Relaxed structures from a DFT study of these cases:
- triisobutylaluminium adsorbed on a full inhibitor layer of aniline (bound by aniline → C6H6N* + ½ H2; 2.6 per nm²) on bare Mo(110)
- the reaction [C6H5N]H* + Al(iBu)3 → [C6H5N]Al(iBu)2* + isobutane (Al(iBu)3 = triisobutylaluminium) at a full inhibitor layer of aniline (bound by aniline → C6H6N* + ½ H2; 2.6 per nm²) on bare Mo(110)
- the reaction Al(iBu)3 → C12H26Al* + H* (by C-H scission; Al(iBu)3 = triisobutylaluminium) at a full inhibitor layer of aniline (bound by aniline → C6H6N* + ½ H2; 2.6 per nm²) on bare Mo(110)
- the reaction Al(iBu)3 → Al(iBu)2* + iBu* (Al(iBu)3 = triisobutylaluminium) at a full inhibitor layer of aniline (bound by aniline → C6H6N* + ½ H2; 2.6 per nm²) on bare Mo(110)
- triisobutylaluminium adsorbed on a full inhibitor layer of aniline (bound by aniline → C6H6N* + ½ H2; 2.6 per nm²), less one molecule per cell, on bare Mo(110)
- the reaction Al(iBu)3 → Al(iBu)2* + iBu* (Al(iBu)3 = triisobutylaluminium) at a full inhibitor layer of aniline (bound by aniline → C6H6N* + ½ H2; 2.6 per nm²), less one molecule per cell, on bare Mo(110)

They can include metastable forms and reference structures, such as a clean host or a free molecule. Learned potentials proposed many of the starting structures, and made any amorphous part.

A slab (AlC36H51Mo88N4), relaxed in r2SCAN+rVV10 with the first 44 atoms held:
180
Lattice="12.9631 0 0 -6.1003 11.8623 0 0 0 27.5" pbc="T T F"
Mo 6.482 0 6
Mo 9.15 0.539 6
Mo 11.819 1.078 6
Mo 1.525 1.618 6
Mo 4.194 2.157 6
Mo 6.863 2.696 6
Mo 9.532 3.235 6
Mo -0.762 3.774 6
Mo 1.906 4.314 6
Mo 4.575 4.853 6
Mo 7.244 5.392 6
Mo -3.05 5.931 6
Mo -0.381 6.47 6
Mo 2.288 7.01 6
Mo 4.957 7.549 6
Mo 7.625 8.088 6
Mo -2.669 8.627 6
Mo 0 9.166 6
Mo 2.669 9.706 6
Mo 5.338 10.245 6
Mo -4.957 10.784 6
Mo -2.288 11.323 6
Mo 0 0 8.223
Mo 2.669 0.539 8.223
Mo 5.338 1.078 8.223
Mo 8.007 1.618 8.223
Mo 10.676 2.157 8.223
Mo 0.381 2.696 8.223
Mo 3.05 3.235 8.223
Mo 5.719 3.774 8.223
Mo 8.388 4.314 8.223
Mo -1.906 4.853 8.223
Mo 0.763 5.392 8.223
Mo 3.431 5.931 8.223
Mo 6.1 6.47 8.223
Mo 8.769 7.01 8.223
Mo -1.525 7.549 8.223
Mo 1.144 8.088 8.223
Mo 3.813 8.627 8.223
Mo 6.482 9.166 8.223
Mo -3.813 9.706 8.223
Mo -1.144 10.245 8.223
Mo 1.525 10.784 8.223
Mo 4.194 11.323 8.223
Mo 11.821 1.064 10.436
Mo 1.516 1.596 10.377
Mo 6.867 2.682 10.44
Mo 9.537 3.233 10.441
Mo 4.584 4.856 10.437
Mo 2.292 6.992 10.437
Mo 4.948 7.527 10.375
Mo -2.664 8.612 10.441
Mo 0.005 9.163 10.438
Mo 2.639 9.734 10.45
Mo -4.945 10.783 10.431
Mo 6.474 0.044 10.465
Mo 9.175 0.541 10.516
Mo 4.185 2.155 10.478
Mo -0.791 3.802 10.456
Mo 1.916 4.31 10.472
Mo 7.233 5.407 10.458
Mo -3.056 5.975 10.466
Mo -0.358 6.469 10.514
Mo 7.619 8.087 10.477
Mo 5.348 10.242 10.469
Mo -2.299 11.338 10.458
Mo 0.492 2.653 12.531
Mo 8.461 4.295 12.539
Mo 3.924 8.595 12.517
Mo -1.07 10.224 12.536
Mo 2.708 0.544 12.611
Mo 3.028 3.248 12.576
Mo 5.64 3.76 12.634
Mo -1.85 4.83 12.61
Mo 3.437 5.921 12.649
Mo 6.143 6.478 12.603
Mo 6.459 9.183 12.579
Mo -3.889 9.691 12.636
Mo 1.577 10.765 12.6
Mo 6.868 11.846 12.638
Mo 7.987 1.695 12.744
Mo 10.759 2.138 12.713
Mo -1.541 7.623 12.745
Mo 1.228 8.068 12.705
Mo 5.331 1.027 12.797
Mo 0.714 5.442 12.754
Mo 8.768 6.958 12.79
Mo 4.142 11.381 12.755
N 7.369 5.87 14.327
N -2.172 11.81 14.34
N -0.673 4.606 14.394
N 2.745 10.548 14.384
C 7.085 4.452 14.479
C 2.82 9.123 14.541
C -2.449 10.388 14.483
C -0.61 3.18 14.568
C 0.79 1.13 14.711
C 0.704 2.585 14.695
C 8.173 3.505 14.693
C 4.25 7.096 14.691
C 4.151 8.554 14.671
C -1.358 9.441 14.691
C 11.288 0.942 14.8
C 6.564 1.619 14.848
C 5.478 2.59 14.816
C 5.75 4.004 14.797
C 1.779 6.876 14.799
C -2.962 7.551 14.848
C 1.642 8.322 14.835
C -4.049 8.521 14.817
C -3.781 9.936 14.803
C 12.597 0.304 14.863
C 7.922 2.103 14.942
C 11.171 2.387 14.854
C 3.1 6.273 14.917
C -1.606 8.039 14.943
H 5.22 6.702 14.974
H 1.739 0.735 15.061
H 9.099 3.935 15.059
H -0.43 9.87 15.053
H 1.494 3.164 15.167
H 7.409 6.329 15.24
H 4.92 9.146 15.161
H 2.528 11.051 15.246
H 3.954 0.41 15.253
H 10.484 0.386 15.274
H 6.37 0.659 15.316
H 4.524 2.314 15.256
H 5.051 4.68 15.263
H -0.879 5.12 15.251
H 3.189 5.269 15.316
H 0.971 6.311 15.255
H -3.155 6.593 15.321
H 7.96 8.24 15.253
H -4.487 10.61 15.263
H 10.378 2.833 15.438
H 0.853 8.761 15.431
H 6.575 11.238 15.421
H 8.627 1.552 15.555
H -0.901 7.491 15.559
H 1.508 4.676 16.522
H 6.228 7.402 16.736
H 4.411 10.605 16.934
H 6.162 5.672 17.036
H 2.52 8.899 17.204
H 5.609 9.403 17.428
C 5.877 6.649 17.457
C 1.55 4.695 17.619
Al 3.887 6.739 17.566
H 0.127 3.042 17.743
H 3.652 4.216 17.715
H 0.77 6.733 17.665
H 1.821 2.54 17.759
H -0.474 5.478 17.797
H 8.49 7.513 17.783
C 4.91 10.156 17.8
C 2.987 5.033 18.038
C 1.125 3.309 18.104
C 0.548 5.748 18.084
H 8.432 5.774 18.095
C 3.032 8.456 18.069
H 5.489 10.943 18.291
C 8.173 6.756 18.506
H 2.427 11.139 18.466
C 3.873 9.555 18.744
C 6.667 6.836 18.762
H 2.218 8.181 18.755
H 3.033 4.991 19.14
H 1.113 3.277 19.198
H 0.566 5.843 19.174
H 6.45 7.835 19.163
C 2.978 10.669 19.288
H 6.395 4.792 19.427
H 8.752 6.9 19.422
H 4.411 9.117 19.597
C 6.25 5.807 19.81
H 3.559 11.448 19.791
H 2.244 10.279 19.996
H 5.194 5.907 20.079
H 6.836 5.907 20.726

A slab (AlC36H51Mo88N4), relaxed in r2SCAN+rVV10 with the first 44 atoms held:
180
Lattice="12.9631 0 0 -6.1003 11.8623 0 0 0 27.5" pbc="T T F"
Mo 6.482 0 6
Mo 9.15 0.539 6
Mo 11.819 1.078 6
Mo 1.525 1.618 6
Mo 4.194 2.157 6
Mo 6.863 2.696 6
Mo 9.532 3.235 6
Mo -0.762 3.774 6
Mo 1.906 4.314 6
Mo 4.575 4.853 6
Mo 7.244 5.392 6
Mo -3.05 5.931 6
Mo -0.381 6.47 6
Mo 2.288 7.01 6
Mo 4.957 7.549 6
Mo 7.625 8.088 6
Mo -2.669 8.627 6
Mo 0 9.166 6
Mo 2.669 9.706 6
Mo 5.338 10.245 6
Mo -4.957 10.784 6
Mo -2.288 11.323 6
Mo 0 0 8.223
Mo 2.669 0.539 8.223
Mo 5.338 1.078 8.223
Mo 8.007 1.618 8.223
Mo 10.676 2.157 8.223
Mo 0.381 2.696 8.223
Mo 3.05 3.235 8.223
Mo 5.719 3.774 8.223
Mo 8.388 4.314 8.223
Mo -1.906 4.853 8.223
Mo 0.763 5.392 8.223
Mo 3.431 5.931 8.223
Mo 6.1 6.47 8.223
Mo 8.769 7.01 8.223
Mo -1.525 7.549 8.223
Mo 1.144 8.088 8.223
Mo 3.813 8.627 8.223
Mo 6.482 9.166 8.223
Mo -3.813 9.706 8.223
Mo -1.144 10.245 8.223
Mo 1.525 10.784 8.223
Mo 4.194 11.323 8.223
Mo 11.819 1.063 10.44
Mo 1.512 1.598 10.377
Mo 6.863 2.686 10.441
Mo 9.534 3.236 10.442
Mo 4.592 4.859 10.433
Mo 2.289 6.994 10.438
Mo 4.953 7.524 10.381
Mo -2.666 8.609 10.436
Mo 0.008 9.165 10.434
Mo -4.947 10.787 10.429
Mo 6.474 0.041 10.462
Mo 9.171 0.541 10.517
Mo 4.184 2.155 10.473
Mo -0.792 3.8 10.456
Mo 1.914 4.306 10.468
Mo 7.236 5.409 10.466
Mo -3.057 5.974 10.458
Mo -0.356 6.469 10.509
Mo 7.618 8.083 10.485
Mo 2.642 9.731 10.455
Mo 5.347 10.24 10.472
Mo -2.3 11.339 10.456
Mo 0.491 2.661 12.543
Mo 8.462 4.31 12.532
Mo 3.931 8.579 12.536
Mo -1.071 10.225 12.534
Mo 2.699 0.552 12.602
Mo 3.024 3.25 12.571
Mo 5.628 3.761 12.631
Mo -1.852 4.836 12.604
Mo 3.434 5.916 12.62
Mo 6.459 9.183 12.577
Mo -3.884 9.698 12.629
Mo 1.576 10.761 12.607
Mo -6.097 11.854 12.646
Mo 7.974 1.695 12.74
Mo 10.755 2.136 12.713
Mo 6.166 6.472 12.661
Mo -1.537 7.621 12.716
Mo 1.221 8.067 12.707
Mo 5.323 1.032 12.793
Mo 0.711 5.446 12.761
Mo 8.772 6.968 12.792
Mo 4.14 11.374 12.76
N -2.195 11.856 14.335
N -0.706 4.616 14.398
N 2.737 10.541 14.394
C 7.069 4.441 14.51
N 7.354 5.872 14.45
C -2.446 10.437 14.499
C -0.642 3.19 14.565
C 8.15 3.459 14.627
C 2.793 9.115 14.559
C 0.776 1.158 14.741
C 0.679 2.612 14.714
C 4.181 7.059 14.656
C 4.105 8.518 14.689
C -1.343 9.525 14.722
C 11.275 0.943 14.8
C 6.543 1.585 14.841
C 5.462 2.564 14.799
C 5.741 3.979 14.817
C 3.026 6.231 14.837
C 1.718 6.878 14.801
C -2.901 7.589 14.814
C -4.014 8.533 14.763
C -3.781 9.96 14.781
C 12.592 0.323 14.876
C 7.904 2.06 14.914
C 11.144 2.388 14.856
H 9.099 3.87 14.945
C -1.56 8.111 14.924
C 1.614 8.324 14.851
H 5.133 6.656 14.981
H 1.728 0.767 15.088
H -0.425 9.974 15.084
H 3.917 0.472 15.238
H 4.503 2.291 15.225
H 1.453 3.209 15.192
H 5.012 4.658 15.236
H 7.971 8.25 15.15
H 4.886 9.089 15.183
H 10.476 0.375 15.269
H 6.343 0.63 15.317
H -0.919 5.125 15.257
H 0.917 6.328 15.285
H -3.051 6.618 15.275
H -4.502 10.61 15.252
H 2.532 11.052 15.253
H 10.352 2.826 15.449
H 3.115 5.308 15.402
H 0.816 8.782 15.417
H 6.576 11.248 15.414
H 8.614 1.528 15.54
H -0.851 7.556 15.527
Al 7.575 6.298 16.252
H 6.66 9.359 16.271
H 9.755 4.978 16.706
H 5.329 7.281 17.025
H 3.003 2.412 17.245
H 7.931 3.311 17.186
H -2.869 11.666 17.165
C 8.874 5.247 17.303
C 6.373 7.479 17.295
C 6.611 8.998 17.31
H 4.971 0.056 17.394
H -4.178 8.846 17.498
H 4.511 9.534 17.501
H 4.737 2.574 17.574
C -2.081 11.786 17.916
C 3.76 2.42 18.039
H 10.253 2.962 18.011
C 8.326 3.968 17.97
C 7.937 9.34 17.982
C 5.465 9.743 17.992
H -4.837 10.415 17.962
H 5.628 10.826 17.979
H 9.255 5.91 18.097
H 6.477 7.121 18.33
H 6.315 4.708 18.4
H -2.031 10.849 18.477
C 9.434 3.205 18.693
H 3.553 3.278 18.683
H 1.56 0.916 18.76
C 3.715 1.112 18.823
C 7.174 4.277 18.924
H 7.917 9.023 19.029
H 5.378 9.427 19.036
H 9.063 2.269 19.122
H 6.827 3.37 19.426
C 2.362 0.937 19.505
H 9.847 3.808 19.507
H 4.49 1.156 19.598
H 7.484 4.99 19.694
H 2.317 0.002 20.069
H 2.153 1.759 20.194

A slab (AlC32H41Mo88N4), relaxed in r2SCAN+rVV10 with the first 44 atoms held:
166
Lattice="12.9631 0 0 -6.1003 11.8623 0 0 0 27.5" pbc="T T F"
Mo 6.482 0 6
Mo 9.15 0.539 6
Mo 11.819 1.078 6
Mo 1.525 1.618 6
Mo 4.194 2.157 6
Mo 6.863 2.696 6
Mo 9.532 3.235 6
Mo -0.762 3.774 6
Mo 1.906 4.314 6
Mo 4.575 4.853 6
Mo 7.244 5.392 6
Mo -3.05 5.931 6
Mo -0.381 6.47 6
Mo 2.288 7.01 6
Mo 4.957 7.549 6
Mo 7.625 8.088 6
Mo -2.669 8.627 6
Mo 0 9.166 6
Mo 2.669 9.706 6
Mo 5.338 10.245 6
Mo -4.957 10.784 6
Mo -2.288 11.323 6
Mo 0 0 8.223
Mo 2.669 0.539 8.223
Mo 5.338 1.078 8.223
Mo 8.007 1.618 8.223
Mo 10.676 2.157 8.223
Mo 0.381 2.696 8.223
Mo 3.05 3.235 8.223
Mo 5.719 3.774 8.223
Mo 8.388 4.314 8.223
Mo -1.906 4.853 8.223
Mo 0.763 5.392 8.223
Mo 3.431 5.931 8.223
Mo 6.1 6.47 8.223
Mo 8.769 7.01 8.223
Mo -1.525 7.549 8.223
Mo 1.144 8.088 8.223
Mo 3.813 8.627 8.223
Mo 6.482 9.166 8.223
Mo -3.813 9.706 8.223
Mo -1.144 10.245 8.223
Mo 1.525 10.784 8.223
Mo 4.194 11.323 8.223
Mo 11.818 1.065 10.439
Mo 1.513 1.598 10.377
Mo 6.862 2.685 10.444
Mo 9.532 3.234 10.445
Mo 4.592 4.859 10.431
Mo 2.289 6.996 10.438
Mo 4.954 7.526 10.38
Mo -2.664 8.607 10.436
Mo 0.008 9.164 10.434
Mo -4.946 10.788 10.427
Mo 6.471 0.038 10.468
Mo 9.17 0.541 10.518
Mo 4.185 2.155 10.475
Mo -0.792 3.8 10.457
Mo 1.915 4.306 10.468
Mo 7.236 5.41 10.465
Mo -3.061 5.969 10.455
Mo -0.353 6.466 10.503
Mo 7.619 8.085 10.486
Mo 2.642 9.733 10.457
Mo 5.346 10.241 10.472
Mo -2.301 11.34 10.458
Mo 0.49 2.661 12.546
Mo 8.454 4.315 12.534
Mo 3.931 8.581 12.537
Mo -1.077 10.224 12.547
Mo 2.699 0.556 12.605
Mo 3.023 3.254 12.57
Mo 5.628 3.768 12.634
Mo -1.851 4.838 12.604
Mo 3.437 5.919 12.615
Mo 6.458 9.187 12.574
Mo -3.876 9.701 12.628
Mo 1.573 10.761 12.609
Mo -6.098 11.857 12.637
Mo 7.97 1.697 12.743
Mo 10.75 2.139 12.712
Mo 6.167 6.475 12.658
Mo -1.539 7.603 12.691
Mo 1.216 8.071 12.703
Mo 5.319 1.039 12.804
Mo 0.714 5.446 12.761
Mo 8.776 6.972 12.785
Mo 4.138 11.38 12.762
N 3.896 0.025 14.353
N -0.703 4.626 14.401
N 7.359 5.888 14.447
N 2.744 10.551 14.395
C 7.076 4.457 14.51
C -2.441 10.466 14.508
C -0.642 3.2 14.569
C 8.154 3.475 14.635
C 2.797 9.125 14.563
C 0.768 1.161 14.718
C 0.676 2.617 14.714
C 4.173 7.062 14.653
C -3.992 8.542 14.745
C 4.105 8.522 14.691
C -1.329 9.577 14.746
C 11.266 0.957 14.808
C 6.54 1.604 14.849
C 5.464 2.587 14.818
C 5.747 3.999 14.822
C 3.011 6.239 14.831
C 1.709 6.896 14.808
C -2.865 7.613 14.801
C -3.776 9.973 14.773
C 12.578 0.328 14.862
C 7.904 2.075 14.915
C 11.143 2.401 14.858
C -1.531 8.152 14.904
C 1.615 8.341 14.851
H 9.1 3.886 14.961
H 5.122 6.653 14.981
H 1.716 0.763 15.063
H 7.995 8.251 15.133
H -0.427 10.036 15.136
H 1.452 3.204 15.201
H 5.024 4.683 15.243
H 4.892 9.086 15.183
H 10.467 0.395 15.284
H 3.887 0.503 15.257
H 6.339 0.652 15.328
H 4.506 2.321 15.253
H -0.923 5.138 15.256
H 0.906 6.353 15.299
H -2.999 6.643 15.269
H -4.5 10.61 15.259
H 2.523 11.063 15.25
H 10.348 2.843 15.444
H 3.096 5.316 15.397
H 0.817 8.81 15.406
H 6.564 11.26 15.412
H 8.613 1.538 15.536
H -0.815 7.589 15.49
Al 7.615 6.359 16.234
H 6.744 9.433 16.237
H 9.803 5.038 16.702
H 5.38 7.384 16.991
H 8.035 3.35 17.172
C 8.915 5.311 17.289
C 6.426 7.564 17.266
C 6.688 9.08 17.278
H -4.106 8.888 17.471
H 4.598 9.662 17.453
H -4.733 10.473 17.928
H 5.74 10.929 17.935
C 8.364 4.036 17.96
C 8.019 9.401 17.951
C 5.553 9.851 17.951
H 10.304 3.073 18.135
H 9.29 5.981 18.079
H 6.312 4.724 18.248
H 6.517 7.206 18.302
C 9.448 3.324 18.766
C 7.148 4.329 18.834
H 7.991 9.086 18.998
H 5.451 9.541 18.995
H 9.073 2.398 19.21
H 6.796 3.424 19.335
H 9.808 3.965 19.576
H 7.388 5.067 19.605

A slab (AlC30H45Mo88N3), relaxed in r2SCAN+rVV10 with the first 44 atoms held:
167
Lattice="12.9631 0 0 -6.1003 11.8623 0 0 0 27.5" pbc="T T F"
Mo 6.482 0 6
Mo 9.15 0.539 6
Mo 11.819 1.078 6
Mo 1.525 1.618 6
Mo 4.194 2.157 6
Mo 6.863 2.696 6
Mo 9.532 3.235 6
Mo -0.762 3.774 6
Mo 1.906 4.314 6
Mo 4.575 4.853 6
Mo 7.244 5.392 6
Mo -3.05 5.931 6
Mo -0.381 6.47 6
Mo 2.288 7.01 6
Mo 4.957 7.549 6
Mo 7.625 8.088 6
Mo -2.669 8.627 6
Mo 0 9.166 6
Mo 2.669 9.706 6
Mo 5.338 10.245 6
Mo -4.957 10.784 6
Mo -2.288 11.323 6
Mo 0 0 8.223
Mo 2.669 0.539 8.223
Mo 5.338 1.078 8.223
Mo 8.007 1.618 8.223
Mo 10.676 2.157 8.223
Mo 0.381 2.696 8.223
Mo 3.05 3.235 8.223
Mo 5.719 3.774 8.223
Mo 8.388 4.314 8.223
Mo -1.906 4.853 8.223
Mo 0.763 5.392 8.223
Mo 3.431 5.931 8.223
Mo 6.1 6.47 8.223
Mo 8.769 7.01 8.223
Mo -1.525 7.549 8.223
Mo 1.144 8.088 8.223
Mo 3.813 8.627 8.223
Mo 6.482 9.166 8.223
Mo -3.813 9.706 8.223
Mo -1.144 10.245 8.223
Mo 1.525 10.784 8.223
Mo 4.194 11.323 8.223
Mo 11.814 1.058 10.44
Mo 1.54 1.565 10.4
Mo 6.875 2.7 10.432
Mo -0.783 3.799 10.445
Mo 4.574 4.864 10.428
Mo 9.89 5.957 10.448
Mo 2.284 7.007 10.446
Mo 4.946 7.542 10.382
Mo -4.95 10.763 10.438
Mo 6.48 0.037 10.465
Mo 9.171 0.542 10.519
Mo 4.193 2.165 10.462
Mo 9.541 3.233 10.455
Mo 1.917 4.311 10.466
Mo 7.226 5.401 10.456
Mo -0.354 6.472 10.487
Mo 7.61 8.079 10.467
Mo -2.671 8.612 10.484
Mo -0.008 9.182 10.452
Mo 2.64 9.731 10.472
Mo 5.337 10.242 10.471
Mo -2.266 11.319 10.473
Mo 0.486 2.665 12.479
Mo 2.672 0.536 12.571
Mo 3.006 3.277 12.577
Mo 5.623 3.773 12.612
Mo 8.446 4.312 12.585
Mo -1.845 4.857 12.636
Mo 3.424 5.956 12.629
Mo 6.158 6.478 12.608
Mo -1.604 7.58 12.639
Mo 3.929 8.587 12.566
Mo 6.527 9.157 12.604
Mo -3.843 9.65 12.595
Mo -1.116 10.267 12.597
Mo 1.534 10.766 12.62
Mo 5.334 1.07 12.674
Mo 8 1.707 12.73
Mo 10.776 2.123 12.722
Mo 8.803 6.955 12.698
Mo 1.144 8.095 12.705
Mo 6.858 11.816 12.659
Mo 0.726 5.472 12.753
Mo 4.139 11.358 12.755
N 7.377 5.771 14.268
N -0.566 4.583 14.355
N 2.72 10.601 14.393
C -0.48 3.162 14.538
C 7.07 4.368 14.485
C 0.97 1.13 14.591
C 0.862 2.594 14.615
C 2.729 9.182 14.593
C 8.145 3.394 14.698
C 4.02 8.551 14.743
C 11.476 0.912 14.836
C 6.479 1.565 14.777
C 5.418 2.56 14.784
C 5.722 3.963 14.793
C 4.061 7.096 14.754
C 12.792 0.304 14.856
H 1.947 0.729 14.898
C 7.848 2.001 14.927
C 11.316 2.352 14.858
C 2.869 6.312 14.872
C 1.579 6.996 14.864
C 1.527 8.435 14.867
H 1.641 3.18 15.106
H 9.066 3.783 15.11
H 7.642 6.261 15.123
H 4.991 6.665 15.11
H 6.237 0.584 15.173
H 4.454 2.267 15.188
H 5.033 4.661 15.246
H -0.785 5.098 15.206
H 4.819 9.114 15.217
H 2.464 11.132 15.225
H 10.685 0.325 15.298
H 7.256 8.291 15.289
H 0.663 8.948 15.256
H -0.843 10.443 15.284
H 2.927 5.36 15.389
H 0.758 6.487 15.354
H 6.825 11.213 15.35
H 10.524 2.789 15.455
Al -3.045 7.786 15.497
H -4.728 9.712 15.489
H 8.525 1.427 15.552
H -2.587 5.179 15.759
H -3.164 11.002 15.83
C 8.113 8.686 15.863
C -1.194 10.263 16.326
H 8.855 5.639 16.406
C -3.055 5.944 16.39
H -0.684 8.176 16.401
H 4.011 0.379 16.502
C -1.588 8.794 16.461
C -2.379 11.188 16.564
H 0.824 10.003 17.136
H 5.952 7.514 17.215
H 6.037 10.053 17.208
H 0.243 11.68 17.194
C -0.058 10.631 17.287
H -0.757 4.612 17.355
H -0.48 6.366 17.361
C 7.74 8.72 17.364
H 7.418 6.564 17.504
H -1.926 8.645 17.503
H -5.4 10.887 17.531
H -2.8 11.015 17.56
C 6.909 7.498 17.749
C -2.527 5.762 17.827
C 6.984 9.989 17.756
C -1.015 5.554 17.856
H 9.952 3.655 17.953
H -4.3 8.699 17.962
H -0.391 10.478 18.318
H -2.755 6.66 18.417
C 9.756 4.575 18.514
H 8.673 4.71 18.561
H 6.69 7.486 18.819
H 6.746 9.998 18.824
H -0.639 5.486 18.88
H 10.124 4.429 19.534

A slab (AlC30H45Mo88N3), relaxed in r2SCAN+rVV10 with the first 44 atoms held:
167
Lattice="12.9631 0 0 -6.1003 11.8623 0 0 0 27.5" pbc="T T F"
Mo 6.482 0 6
Mo 9.15 0.539 6
Mo 11.819 1.078 6
Mo 1.525 1.618 6
Mo 4.194 2.157 6
Mo 6.863 2.696 6
Mo 9.532 3.235 6
Mo -0.762 3.774 6
Mo 1.906 4.314 6
Mo 4.575 4.853 6
Mo 7.244 5.392 6
Mo -3.05 5.931 6
Mo -0.381 6.47 6
Mo 2.288 7.01 6
Mo 4.957 7.549 6
Mo 7.625 8.088 6
Mo -2.669 8.627 6
Mo 0 9.166 6
Mo 2.669 9.706 6
Mo 5.338 10.245 6
Mo -4.957 10.784 6
Mo -2.288 11.323 6
Mo 0 0 8.223
Mo 2.669 0.539 8.223
Mo 5.338 1.078 8.223
Mo 8.007 1.618 8.223
Mo 10.676 2.157 8.223
Mo 0.381 2.696 8.223
Mo 3.05 3.235 8.223
Mo 5.719 3.774 8.223
Mo 8.388 4.314 8.223
Mo -1.906 4.853 8.223
Mo 0.763 5.392 8.223
Mo 3.431 5.931 8.223
Mo 6.1 6.47 8.223
Mo 8.769 7.01 8.223
Mo -1.525 7.549 8.223
Mo 1.144 8.088 8.223
Mo 3.813 8.627 8.223
Mo 6.482 9.166 8.223
Mo -3.813 9.706 8.223
Mo -1.144 10.245 8.223
Mo 1.525 10.784 8.223
Mo 4.194 11.323 8.223
Mo 11.815 1.052 10.439
Mo 1.54 1.565 10.403
Mo 6.878 2.702 10.434
Mo 9.542 3.228 10.446
Mo -0.784 3.796 10.445
Mo 4.574 4.865 10.427
Mo 9.889 5.945 10.432
Mo 4.947 7.542 10.388
Mo -4.949 10.764 10.439
Mo 6.479 0.04 10.457
Mo 9.17 0.539 10.516
Mo 4.194 2.172 10.456
Mo 1.912 4.314 10.47
Mo 7.227 5.396 10.454
Mo -0.365 6.475 10.497
Mo 2.28 7.005 10.45
Mo 7.622 8.089 10.485
Mo -2.671 8.618 10.48
Mo -0.006 9.189 10.452
Mo 2.64 9.729 10.473
Mo 5.335 10.238 10.474
Mo -2.27 11.32 10.469
Mo 2.672 0.547 12.535
Mo 0.481 2.66 12.479
Mo 3.005 3.281 12.58
Mo 5.623 3.771 12.606
Mo 8.444 4.332 12.596
Mo -1.851 4.844 12.619
Mo 3.419 5.951 12.632
Mo 6.145 6.48 12.611
Mo -1.571 7.573 12.603
Mo 3.927 8.583 12.581
Mo 6.528 9.158 12.623
Mo -1.102 10.272 12.57
Mo 1.537 10.773 12.619
Mo 5.349 1.08 12.668
Mo 8.01 1.706 12.722
Mo 10.773 2.116 12.719
Mo 8.784 6.996 12.665
Mo 1.149 8.097 12.719
Mo -3.835 9.639 12.681
Mo 6.846 11.805 12.663
Mo 0.714 5.47 12.774
Mo 4.133 11.349 12.758
N 7.426 5.752 14.245
N -0.611 4.554 14.362
N 2.683 10.591 14.403
C -0.511 3.135 14.531
C 7.103 4.365 14.493
C 0.95 1.115 14.595
C 0.836 2.578 14.618
C 2.676 9.168 14.592
C 8.176 3.405 14.724
C 11.462 0.872 14.819
C 6.517 1.568 14.784
C 11.291 2.314 14.848
C 5.453 2.557 14.77
C 5.747 3.964 14.777
C 4.033 7.094 14.76
C 3.975 8.547 14.751
H -2.853 10.892 14.766
C 12.784 0.277 14.862
H 1.926 0.718 14.89
C 7.885 2.007 14.932
C 2.85 6.297 14.868
C 1.551 6.969 14.85
C 1.478 8.413 14.889
H 1.603 3.167 15.124
H 9.103 3.802 15.12
H 7.753 6.236 15.084
H 4.965 6.673 15.127
H 6.274 0.586 15.182
H 4.492 2.266 15.173
H 5.055 4.657 15.232
H -0.894 5.059 15.203
H 2.439 11.121 15.239
H 10.671 0.279 15.275
H 0.738 6.442 15.335
H 0.624 8.907 15.338
H 4.752 9.114 15.255
H 2.913 5.35 15.396
H -1.44 6.962 15.381
Al -3.602 8.358 15.362
H 6.824 11.185 15.353
H 8.57 1.423 15.537
H 10.505 2.74 15.462
H 6.756 7.992 15.507
H -2.837 5.933 15.559
C -2.756 10.199 15.629
H -1.666 10.018 15.681
C -2.382 6.853 15.953
H 3.314 1.12 16.199
C 7.514 8.344 16.227
H 7.312 9.425 16.302
H -4.297 11.126 16.807
H 6.44 5.799 16.927
C -3.216 10.96 16.891
C 3.553 0.464 17.037
H 4.642 0.354 17.075
H 8.193 5.821 17.183
H -1 4.756 17.289
C -2.04 6.663 17.448
H 0.099 6.982 17.394
H 5.035 7.856 17.459
H -0.835 8.474 17.464
H 10.222 4.6 17.564
C 7.239 6.193 17.565
C 7.196 7.719 17.598
C -1.856 5.19 17.82
C -0.789 7.448 17.831
H 3.234 0.97 17.953
H -2.873 7.038 18.057
C 5.838 8.182 18.128
H -3.326 9.143 18.097
H 5.794 9.272 18.193
C -2.966 10.168 18.171
H 7.953 8.051 18.318
H -1.896 10.129 18.391
H 7.092 5.769 18.562
H -1.669 5.066 18.891
H -0.647 7.481 18.914
H -3.461 10.639 19.024
H 5.63 7.775 19.122
